Computed values

FeCu in P4/mmm
functional: EAM (force field)
remark: doubtful: it relaxed to a cell whose proportions differ from the given one's by over 8%
K0: 124 GPa

BaLi2Se2 in I4/mmm
functional: PBEsol
K0: 41 GPa